Computed values

| Crystal | Space group | Functional | Computed bandgap [eV] |
|---|---|---|---|
| CaZnO2 | P3m1 | hybrid DFT (HSE06) | 3.0 |